Simulation summary

| compound | system | functional | remark | C 1s BE (vs. E_vac of the adsorbate-free surface, one-point calibration to experiment) [eV] |
|---|---|---|---|---|
| α-cristobalite SiO2(101) with 4.9 single silanols per nm² | C atom (in C2H7NOSb; bonded to 3 H and N; C-N 1.46 Å) of the adsorbed product of the step O-Sb(NMe2)2* + H2O → O-Sb(NMe2)(OH)* + HNMe2 (earlier: Sb(NMe2)3 binds at O-H and loses NMe2 as HNMe2), coverage 0.61 per nm² | HSE06 ΔSCF on r²SCAN+rVV10 geometries | its lab check passed, but had no case like this; the product may have lower forms; less sure, as electrons probably drifted into a level that the hole pulls down | 291.44 |